First-principles data

We ran r²SCAN on Zr6Ni2N (C2/m) and found that its unscreened intraband plasma energy is 2.85 eV, its minimum Drude plasma frequency over polarization directions is 2.10 eV, its lowest plasmon frequency is 16.56 eV, its plasmonic quality factor −ε1/ε2 at 633 nm is 0.05, its solar absorptance αs (opaque) is 42 % and its VLT (10 nm film) is 24 %. We ran r²SCAN on HfCuSiP (P4/nmm) and found that its unscreened intraband plasma energy is 3.48 eV, its minimum Drude plasma frequency over polarization directions is 2.13 eV, its lowest plasmon frequency is 19.29 eV, its solar absorptance αs (opaque) is 49 %, its VLT (10 nm film) is 24 % and its hyperbolic spectral bandwidth Δ(ħω) is 0.00 eV. When Ag6AlSn (P4/mmm) is calculated with r²SCAN, the unscreened intraband plasma energy is 7.58 eV, the minimum Drude plasma frequency over polarization directions is 7.41 eV, the plasmonic quality factor −ε1/ε2 at 633 nm is 2.7, the solar absorptance αs (opaque) is 19 %, the VLT (10 nm film) is 41 % and the hyperbolic spectral bandwidth Δ(ħω) is 0.00 eV. When CaSnSb (P4/nmm) is calculated with r2SCAN+rVV10, the unscreened intraband plasma energy is 4.06 eV, the minimum Drude plasma frequency over polarization directions is 2.27 eV, the lowest plasmon frequency is 13.39 eV, the solar absorptance αs (opaque) is 53 %, the VLT (10 nm film) is 36 % and the hyperbolic spectral bandwidth Δ(ħω) is 0.18 eV. When LaPd4In2Al (R-3m) is calculated with r²SCAN, the unscreened intraband plasma energy is 5.30 eV, the minimum Drude plasma frequency over polarization directions is 3.74 eV, the lowest plasmon frequency is 11.31 eV, the plasmonic quality factor −ε1/ε2 at 633 nm is 1.3, the solar absorptance αs (opaque) is 32 % and the VLT (10 nm film) is 49 %. We ran r²SCAN on Ce2NiB10 (Pbam) and found that its unscreened intraband plasma energy is 2.46 eV, its minimum Drude plasma frequency over polarization directions is 2.07 eV, its lowest plasmon frequency is 17.71 eV, its solar absorptance αs (opaque) is 51 %, its VLT (10 nm film) is 35 % and its hyperbolic spectral bandwidth Δ(ħω) is 0.00 eV. When Cs4KZn3F12 (Im-3m) is calculated with r²SCAN, the unscreened intraband plasma energy is 0.61 eV, the lowest plasmon frequency is 0.71 eV, the width of the transparent window on the high-energy side of the plasmon is 2.00 eV, the solar absorptance αs (opaque) is 93 %, the VLT (10 nm film) is 98 % and the mean imaginary part of the interband dielectric function from 800 to 2500 nm is 0.35. When Zr2Ni3 (Cmce) is calculated with r²SCAN, the unscreened intraband plasma energy is 3.22 eV, the minimum Drude plasma frequency over polarization directions is 2.72 eV, the lowest plasmon frequency is 15.34 eV, the plasmonic quality factor −ε1/ε2 at 633 nm is 0.24, the solar absorptance αs (opaque) is 36 % and the VLT (10 nm film) is 18 %. When SrPd2Sb2 (P21/m) is calculated with r²SCAN, the unscreened intraband plasma energy is 4.01 eV, the minimum Drude plasma frequency over polarization directions is 2.41 eV, the lowest plasmon frequency is 13.37 eV, the plasmonic quality factor −ε1/ε2 at 633 nm is 0.83, the solar absorptance αs (opaque) is 39 % and the VLT (10 nm film) is 56 %. When La2CoZnSb (P4/mmm) is calculated with r2SCAN+rVV10, the unscreened intraband plasma energy is 2.75 eV, the minimum Drude plasma frequency over polarization directions is 2.64 eV, the lowest plasmon frequency is 12.86 eV, the solar absorptance αs (opaque) is 50 %, the VLT (10 nm film) is 28 % and the hyperbolic spectral bandwidth Δ(ħω) is 0.00 eV. When LaNiRh (Imma) is calculated with r²SCAN, the unscreened intraband plasma energy is 3.44 eV, the minimum Drude plasma frequency over polarization directions is 3.05 eV, the lowest plasmon frequency is 10.69 eV, the plasmonic quality factor −ε1/ε2 at 633 nm is 0.11, the solar absorptance αs (opaque) is 41 % and the VLT (10 nm film) is 22 %. We ran r2SCAN+rVV10 on La5IrSe4 (I4/mmm) and found that its unscreened intraband plasma energy is 3.05 eV, its minimum Drude plasma frequency over polarization directions is 1.98 eV, its lowest plasmon frequency is 11.34 eV, its solar absorptance αs (opaque) is 58 %, its VLT (10 nm film) is 62 % and its hyperbolic spectral bandwidth Δ(ħω) is 0.00 eV. When LaCuP2 (Fmm2) is calculated with r²SCAN, the unscreened intraband plasma energy is 3.14 eV, the minimum Drude plasma frequency over polarization directions is 0.98 eV, the lowest plasmon frequency is 15.49 eV, the solar absorptance αs (opaque) is 57 %, the VLT (10 nm film) is 33 % and the hyperbolic spectral bandwidth Δ(ħω) is 0.62 eV. We ran r²SCAN on Ag3Zn12Ga (P4/mmm) and found that its unscreened intraband plasma energy is 8.66 eV, its minimum Drude plasma frequency over polarization directions is 7.95 eV, its lowest plasmon frequency is 11.50 eV, its plasmonic quality factor −ε1/ε2 at 633 nm is 2.7, its solar absorptance αs (opaque) is 12 % and its VLT (10 nm film) is 20 %. We ran r2SCAN+rVV10 on YbZn2Sb2 (P-3m1) and found that its unscreened intraband plasma energy is 1.87 eV, its minimum Drude plasma frequency over polarization directions is 1.22 eV, its lowest plasmon frequency is 13.97 eV, its solar absorptance αs (opaque) is 60 %, its VLT (10 nm film) is 31 % and its hyperbolic spectral bandwidth Δ(ħω) is 0.00 eV. We ran r²SCAN on Nb3Al2C (P4132) and found that its unscreened intraband plasma energy is 2.10 eV, its lowest plasmon frequency is 19.12 eV, its solar absorptance αs (opaque) is 44 %, its VLT (10 nm film) is 20 % and its mean imaginary part of the interband dielectric function from 800 to 2500 nm is 36. When Ca4Zn (I4/mmm) is calculated with r²SCAN, the unscreened intraband plasma energy is 4.18 eV, the minimum Drude plasma frequency over polarization directions is 3.98 eV, the lowest plasmon frequency is 3.96 eV, the width of the transparent window on the high-energy side of the plasmon is 0.00 eV, the plasmonic quality factor −ε1/ε2 at 633 nm is 2.0 and the solar absorptance αs (opaque) is 27 %. When VCo8 (I4/mmm) is calculated with r²SCAN, the unscreened intraband plasma energy is 4.77 eV, the minimum Drude plasma frequency over polarization directions is 4.52 eV, the lowest plasmon frequency is 12.13 eV, the plasmonic quality factor −ε1/ε2 at 633 nm is 0.34, the solar absorptance αs (opaque) is 33 % and the VLT (10 nm film) is 17 %. When Cu6Zn8Ga (R-3) is calculated with r²SCAN, the unscreened intraband plasma energy is 7.06 eV, the minimum Drude plasma frequency over polarization directions is 6.69 eV, the lowest plasmon frequency is 13.24 eV, the plasmonic quality factor −ε1/ε2 at 633 nm is 0.77, the solar absorptance αs (opaque) is 25 % and the VLT (10 nm film) is 28 %. When Sc4CSe3 (I4/mmm) is calculated with r²SCAN, the unscreened intraband plasma energy is 3.80 eV, the minimum Drude plasma frequency over polarization directions is 2.75 eV, the lowest plasmon frequency is 1.50 eV, the width of the transparent window on the high-energy side of the plasmon is 0.00 eV, the solar absorptance αs (opaque) is 61 % and the VLT (10 nm film) is 61 %. When SrZn2GaSn (I4mm) is calculated with r²SCAN, the unscreened intraband plasma energy is 4.83 eV, the minimum Drude plasma frequency over polarization directions is 3.64 eV, the lowest plasmon frequency is 12.45 eV, the solar absorptance αs (opaque) is 44 %, the VLT (10 nm film) is 19 % and the hyperbolic spectral bandwidth Δ(ħω) is 0.01 eV. When Sc2Sn5 (Pmmn) is calculated with r²SCAN, the unscreened intraband plasma energy is 4.41 eV, the minimum Drude plasma frequency over polarization directions is 2.74 eV, the lowest plasmon frequency is 14.26 eV, the plasmonic quality factor −ε1/ε2 at 633 nm is 0.36, the solar absorptance αs (opaque) is 33 % and the VLT (10 nm film) is 19 %. We ran r²SCAN on HfZr2PdCu2Al3 (Amm2) and found that its unscreened intraband plasma energy is 2.68 eV, its minimum Drude plasma frequency over polarization directions is 1.95 eV, its lowest plasmon frequency is 15.78 eV, its solar absorptance αs (opaque) is 44 %, its VLT (10 nm film) is 24 % and its hyperbolic spectral bandwidth Δ(ħω) is 0.00 eV. We ran r²SCAN on Ba3Zn4Ga2 (C2/m) and found that its unscreened intraband plasma energy is 3.11 eV, its minimum Drude plasma frequency over polarization directions is 1.79 eV, its lowest plasmon frequency is 9.55 eV, its plasmonic quality factor −ε1/ε2 at 633 nm is 0.91, its solar absorptance αs (opaque) is 41 % and its VLT (10 nm film) is 53 %. We ran r²SCAN on BaLa2Mg2In2 (R-3m) and found that its unscreened intraband plasma energy is 1.13 eV, its minimum Drude plasma frequency over polarization directions is 0.71 eV, its lowest plasmon frequency is 10.28 eV, its plasmonic quality factor −ε1/ε2 at 633 nm is 0.13, its solar absorptance αs (opaque) is 43 % and its VLT (10 nm film) is 23 %. We ran r²SCAN on ScMgZn4 (F-43m) and found that its unscreened intraband plasma energy is 5.49 eV, its lowest plasmon frequency is 12.85 eV, its plasmonic quality factor −ε1/ε2 at 633 nm is 0.99, its solar absorptance αs (opaque) is 31 %, its VLT (10 nm film) is 23 % and its mean imaginary part of the interband dielectric function from 800 to 2500 nm is 47. When Rh2Al5 (P63/mmc) is calculated with r²SCAN, the unscreened intraband plasma energy is 2.54 eV, the minimum Drude plasma frequency over polarization directions is 2.15 eV, the lowest plasmon frequency is 18.90 eV, the solar absorptance αs (opaque) is 46 %, the VLT (10 nm film) is 23 % and the hyperbolic spectral bandwidth Δ(ħω) is 0.00 eV. When HfTiPd2 (P4/mmm) is calculated with r²SCAN, the unscreened intraband plasma energy is 4.59 eV, the lowest plasmon frequency is 8.87 eV, the plasmonic quality factor −ε1/ε2 at 633 nm is 0.64, the solar absorptance αs (opaque) is 37 %, the VLT (10 nm film) is 37 % and the mean imaginary part of the interband dielectric function from 800 to 2500 nm is 44. When Sc2Rh5ZnGe2 (P4/mbm) is calculated with r²SCAN, the unscreened intraband plasma energy is 2.80 eV, the minimum Drude plasma frequency over polarization directions is 1.76 eV, the lowest plasmon frequency is 13.15 eV, the plasmonic quality factor −ε1/ε2 at 633 nm is 0.07, the solar absorptance αs (opaque) is 42 % and the VLT (10 nm film) is 25 %. When Cu2Te3 (C2/m) is calculated with r2SCAN+rVV10, the unscreened intraband plasma energy is 4.06 eV, the minimum Drude plasma frequency over polarization directions is 3.23 eV, the plasmonic quality factor −ε1/ε2 at 633 nm is 0.87, the solar absorptance αs (opaque) is 36 %, the VLT (10 nm film) is 32 % and the mean imaginary part of the interband dielectric function from 800 to 2500 nm is 57. When Mo3Pd2N (P4132) is calculated with r²SCAN, the unscreened intraband plasma energy is 1.48 eV, the lowest plasmon frequency is 11.60 eV, the plasmonic quality factor −ε1/ε2 at 633 nm is 0.07, the solar absorptance αs (opaque) is 34 %, the VLT (10 nm film) is 11 % and the mean imaginary part of the interband dielectric function from 800 to 2500 nm is 67. We ran r²SCAN on Zr2TiPt (P4/mmm) and found that its unscreened intraband plasma energy is 3.21 eV, its minimum Drude plasma frequency over polarization directions is 3.13 eV, its lowest plasmon frequency is 15.30 eV, its plasmonic quality factor −ε1/ε2 at 633 nm is 0.39, its solar absorptance αs (opaque) is 39 % and its VLT (10 nm film) is 25 %.